DFT results

compound	symmetry	case	theory	remark	E_form [eV atom⁻¹]
tetragonal Fe9PtNi2	P4/mmm	-	MACE-MPA-0 (machine-learned potential)	-	-0.01
PbPSe3	-	sheet	DFT-PBEsol	-	-0.27
trigonal VSe2	P-3m1	-	PET-OMat-S (machine-learned potential)	doubtful: it includes the strain energy of another functional's geometry	-0.67
trigonal TiWS3Te	P3m1	-	DFT (LDA)	doubtful: it includes the strain energy of another functional's geometry	-0.96
rhombohedral Au2Cl3	R-3c	-	SevenNet-l3i5 (machine-learned potential)	-	-0.11
tetragonal WMoO6	P4/mmm	-	DFT-PBE	doubtful: it includes the strain energy of another functional's geometry	-2.04
monoclinic SnGeSi	Cm	-	PET-OMAD-S (machine-learned potential)	-	0.07
tetragonal Sr2HfTiO6	P4/mmm	-	LAK	doubtful: it includes the strain energy of another functional's geometry	-3.61
cubic Na3LiCl4	P-43m	-	DFT-r2SCAN	-	-2.00
stannite Cu2ZnSiSe4	-	-	MACE-MPA-0 (machine-learned potential)	-	-0.41
HoV4Si8	I4/mmm	-	DFT-PBE	-	-0.34
orthorhombic Cr3GaB4	Pmmm	-	DFT-r2SCAN	-	-0.24
tetragonal Cu3Bi3Sn2	P4mm	-	DFT (LDA)	doubtful: it includes the strain energy of another functional's geometry	0.23
V2Se3Te	Pmn21	-	DFT (LDA)	doubtful: it includes the strain energy of another functional's geometry	-0.63
GeC4	R3m	-	PET-OMat-S (machine-learned potential)	-	0.77
tetragonal InVO4	I41/a	-	DFT-PBEsol	-	-2.08
trigonal LaGe2SbTe5	P3m1	-	DFT-PBEsol	doubtful: it includes the strain energy of another functional's geometry	-0.46
Cu2HgSnS4	I-4	-	SevenNet-0 (machine-learned potential)	-	-0.30
Nb3C2	P63/mmc	-	DFT-PBEsol	-	-0.43
orthorhombic Ge2N2O	Imm2	-	PBE+D3(BJ)	-	-0.45
K2Ni5Sn3	I4/mmm	-	DFT-PBE	-	-0.11
monoclinic PtNi3GeSi3	Pm	-	LAK	doubtful: it includes the strain energy of another functional's geometry	-0.31
YNb	Cm	-	DFT-PBEsol	-	0.31
hexagonal SbTaP2I2	P-6m2	-	PBE+D3(BJ)	-	-0.20